Q: What does r2SCAN give for ZnCo2O4 (space group Fd-3m)?
A: The volume is 9.3 A^3/atom.

Task: estimate the r2SCAN result for LiMgGa10O16 (space group C2221).
Answer: volume 10.2 A^3/atom

Task: estimate the r2SCAN+rVV10 result for cubic ordered Ga0.125Al0.875Sb (space group F-43m).
Answer: volume 29.1 A^3/atom

Task: estimate the r2SCAN result for cubic MgAgSn (space group F-43m).
Answer: volume 22.6 A^3/atom